{"formula": "Mn3BN3", "sg": "P4/mmm", "xc": "HSE03", "theoretical band-gap energy [eV]": 0.0}